Computed values

r²SCAN+rVV10 gives substitutional Bi on the Te site in HgZn3Se3Te in P3m1 (substitution level 1/4) (remark: doubtful: the moment doesn't fit the electron count, so bands are partly filled on this k-mesh) a net spin moment of the cell of 0.667 μB and a largest spin moment on one atom of 0.146 μB.
PBEsol+SOC gives Mo substituting for Ca in Ca4Al6O13 in I-43m (1 in 8) a net spin moment of the cell of 3.961 μB, a largest spin moment on one atom of 2.815 μB and a largest orbital moment on one atom, in size of 0.082 μB.
vdW-DF-C09 gives substitutional Cr on the Al site in NiAl2O4 (nickel aluminate) in I4_1/amd (substitution level 1/8) (remark: doubtful: the smearing may have much effect on the result) a net spin moment of the cell of 10.87 μB.
r²SCAN+rVV10 gives V substituting for Hf in LuScHfO5 in Cmc21 (1 in 4) a net spin moment of the cell of 1 μB and a largest spin moment on one atom of 0.819 μB.
r²SCAN+rVV10 predicts that substitutional Pb on the Ag site in barium calcium silver arsenide BaCaAg2As2 in P-3m1 (substitution level 1/8) (remark: doubtful: the moment doesn't fit the electron count, so bands are partly filled on this k-mesh) has a net spin moment of the cell of 0.750 μB and a largest spin moment on one atom of 0.122 μB.
r²SCAN gives a neutral Si-site vacancy (site 2 of 2) in MgZnSiO4 in Cm (28-atom supercell) a net spin moment of the cell of 4 μB.
r²SCAN gives substitutional Li on the Cu site (site 2 of 5) in Ni-Ag-Cu compound NiAg2Cu5 in R3m (Li doping level: 5%) (remark: doubtful) a net spin moment of the cell of 1.889 μB.
PBEsol+U predicts that Ta substituting for Np (next to 4 O and 2 S) in Np4SO3 in Pm-3m (12.5% Ta) has a net spin moment of the cell of 28.04 μB and a largest spin moment on one atom of 3.429 μB.